DFT results

Compound; Symmetry; System; Functional; Nearest-neighbor Pd–O distance (3 O atoms) [angstrom]; k_stretch(Pd–O) for the 3 nearest O atoms [eV/Å²]; Pd–O distance (4th to 6th nearest O atoms) [angstrom]; Bond-stretching force constant k between Pd and its 4th through 6th closest O atoms [eV/Å²]
alpha-Al2O3; R-3c; Pd on Al's site, charge +1; DFT-HSE06; 1.96; 14.2; 1.97; 13.1